DFT results

1. Zr₂I₂BrCl (P1): DFT-LDA (remark: doubtful: it includes the strain energy of another functional's geometry) enthalpy of mixing ΔH_mix from the Cm end members ZrICl and ZrIBr 1.699 meV atom⁻¹